Compound; System; Method; Remark; Result
reaction H2* → 2 H* on Ru(0001) precovered with 1.9 PhEt per nm²; 1.59 nm² cell, PhEt: ethylbenzene; harmonic transition-state theory on rev-vdW-DF2; this method missed its lab check on clean surfaces' barriers; "log10 of the site-normalized backward rate constant in s⁻¹ at unit coverages, 300 °C 7.0; log10 of the reactive sticking coefficient at 300 °C, neglecting site blocking by the layer 0.0"
the reaction Rh(cyclo[CCHCHCHCH])(CO)2* → Rh(CO)2* + cyclo[CCHCHCHCH]* on Rh(111); -; harmonic transition-state theory on RPBE//rev-vdW-DF2; the saddle has no imaginary mode on a rigid slab; log10 of the site-normalized backward rate constant in s⁻¹ at unit coverages, 300 °C 11.4
reaction Hf(N(CH3)2)* + H* → Hf* + HN(CH3)2* on Si-terminated HfSi(210) (axes b < c < a); -; harmonic transition-state theory on RPBE//rev-vdW-DF2; only an estimate, as no saddle converged; log10 of the site-normalized backward rate constant in s⁻¹ at unit coverages, 300 °C 6.6
the reaction Ti(CH3CH(CH3)OH)(NH2)* → Ti(NH2)* + CH3CH(CH3)OH* on N/Ti-terminated TiN(100); -; harmonic transition-state theory on optB88-vdW//rev-vdW-DF2; "the same calculation in rev-vdW-DF2 missed its lab check on barriers; only an estimate, as no saddle converged; a reactant or product has no intact minimum"; log10 of the site-normalized backward rate constant in s⁻¹ at unit coverages, 300 °C 10.9
Al(CH3)3Cl(ads) → Al(CH3)3(ads) + Cl(ads) on IrAl(110) with mixed Al/Ir termination; -; harmonic transition-state theory on r2SCAN+rVV10//rev-vdW-DF2; "the same calculation in rev-vdW-DF2 missed its lab check on barriers; a bond is so stretched that an adsorbate may be little more than its pieces; further bonds break past the saddle"; log10 of the site-normalized backward rate constant in s⁻¹ at unit coverages, 300 °C 6.1
AlH(CH3)Cl(ads) → Al(CH3)Cl(ads) + H(ads) on CoAl(110) with mixed Al/Co termination; -; harmonic transition-state theory on rev-vdW-DF2; this method missed its lab check on barriers; "log10 of the site-normalized backward rate constant in s⁻¹ at unit coverages, 300 °C 11.2; common logarithm of the reaction probability per molecule striking the surface from the gas at 300 °C 0.0"
the reaction NbCp(CO)* → Nb(Cp)* + CO* on Si-terminated NbSi2(10-12); -; harmonic transition-state theory on RPBE//rev-vdW-DF2; no saddle, as the path falls straight to the products; log10 of the site-normalized backward rate constant in s⁻¹ at unit coverages, 300 °C 4.3
SiH2I2(ads) → SiHI2(ads) + H(ads) on CoSi(100) with mixed Co/Si termination; -; harmonic transition-state theory on rev-vdW-DF2; "this method missed its lab check on barriers; it probably has a faster way to split; an earlier saddle may be higher"; "log10 of the site-normalized backward rate constant in s⁻¹ at unit coverages, 300 °C 5.5; common logarithm of the reaction probability per molecule striking the surface from the gas at 300 °C 0.0"
SiI3N(CH3)2* → SiI2N(CH3)2* + I* on the Si-terminated Mo3Si(110) surface; -; harmonic transition-state theory on optB88-vdW//rev-vdW-DF2; "the same calculation in rev-vdW-DF2 missed its lab check on barriers; DFT didn't follow the whole path"; "log10 of the site-normalized backward rate constant in s⁻¹ at unit coverages, 300 °C -4.2; common logarithm of the reaction probability per molecule striking the surface from the gas at 300 °C 0.0"
CH3NCH* → CH2NCH* + H* on the Si-terminated TaSi2(10-12) surface; -; harmonic transition-state theory on RPBE//rev-vdW-DF2; the surface itself rearranges; log10 of the site-normalized backward rate constant in s⁻¹ at unit coverages, 300 °C 2.8
the reaction cyclo[CCCHCHCH]* → CHCHCHCC* on Si-terminated PtSi(011) (axes b < a < c); -; harmonic transition-state theory on rev-vdW-DF2; "this method missed its lab check on barriers; the surface itself rearranges"; log₁₀ of the backward rate constant kb (s⁻¹) at 300 °C -0.9
SiFI3* → SiFI2* + I* on the Si-terminated CoSi2(111) surface; -; harmonic transition-state theory on RPBE//rev-vdW-DF2; -; "log10 of the site-normalized backward rate constant in s⁻¹ at unit coverages, 300 °C -1.1; common logarithm of the reaction probability per molecule striking the surface from the gas at 300 °C -12.3"
elementary step MoO(NH)Cl3* + H* → MoO(NH)Cl2* + HCl* on β-Mo2N(001) with mixed Mo/N termination; -; harmonic transition-state theory on r2SCAN+rVV10//rev-vdW-DF2; "the same calculation in rev-vdW-DF2 missed its lab check on barriers; a lower minimum than the products' lies just after the saddle; a much lower path may exist; only an estimate, as no saddle converged"; log10 of the site-normalized backward rate constant in s⁻¹ at unit coverages, 300 °C 6.1
dissociation of SiHI2* into SiHI* and I* on Si-terminated hexagonal MoSi2(10-11); -; harmonic transition-state theory on rev-vdW-DF2; "this method missed its lab check on barriers; the surface itself rearranges"; log10 of the site-normalized backward rate constant in s⁻¹ at unit coverages, 300 °C 5.5
Langmuir–Hinshelwood step IrCl3* + BH2* → IrCl2* + BH2Cl* on Ir(111); -; harmonic transition-state theory on rev-vdW-DF2; "this method missed its lab check on barriers; a bond is so stretched that an adsorbate may be little more than its pieces; only an estimate, as no saddle converged; further bonds break past the saddle"; log10 of the site-normalized backward rate constant in s⁻¹ at unit coverages, 300 °C 6.8
the reaction RuCl4* + AlCl3* → AlCl4* + RuCl3* on Al-terminated RuAl(100); -; harmonic transition-state theory on optB88-vdW//rev-vdW-DF2; "the same calculation in rev-vdW-DF2 missed its lab check on barriers; a bond is so stretched that an adsorbate may be little more than its pieces; close to its periodic image, so may depend on the cell's size"; log10 of the site-normalized backward rate constant in s⁻¹ at unit coverages, 300 °C 0.1